At the r²SCAN+rVV10 level, K₂Cu₂SeS in Amm2, #38 shows an energy above hull of 27 meV/atom, a cohesive energy of 3.46 eV/atom and a density of 3.16 g/cm³.